Simulation summary

Within r2SCAN, MgHfBi (space group I4/mmm) is found to have a formation energy of -0.27 eV/atom. Within PBEsol, AgLi$_3$Sc$_4$Se$_8$ (space group I$\bar{4}$, No. 82) is found to have a formation energy of -1.43 eV/atom. Sc$_3$SiSe$_2$ (space group Immm, No. 71) was studied in HSE06, where its formation energy equals -1.53 eV/atom. MgPtPd4 (space group Cmmm) was studied in r2SCAN, where its formation energy equals -0.37 eV/atom. Within HSE06, V$_5$Se$_4$ (space group I4/m, No. 87) (remark: doubtful: it includes the strain energy of another functional's geometry) is found to have a formation energy of -0.77 eV/atom. VWNb$_2$S$_8$ (space group Pmm2, No. 25) was studied in rVV10, where its formation energy equals -1.05 eV/atom. Within r2SCAN, Zn$_4$Pd$_5$Sc (space group P4/mmm, No. 123) is found to have a formation energy of -0.65 eV/atom. GaNi$_2$Y$_2$ (space group Immm, No. 71) was studied in vdW-DF-cx (remark: doubtful: it includes the strain energy of another functional's geometry), where its formation energy equals -0.58 eV/atom. K$_2$RbH$_2$F (space group I4/mmm, No. 139) was studied in LDA (remark: doubtful: it includes the strain energy of another functional's geometry), where its formation energy equals -1.15 eV/atom. Within PBEsol, NiLaSi$_2$ (space group R$\bar{3}$m, No. 166) is found to have a formation energy of -0.83 eV/atom. Within optB88-vdW, SnZrSe$_4$ (space group Pmn2$_1$, No. 31) is found to have a formation energy of -0.81 eV/atom. BaLi$_2$SiSTe$_3$ (space group Cm, No. 8) was studied in PBEsol, where its formation energy equals -0.99 eV/atom.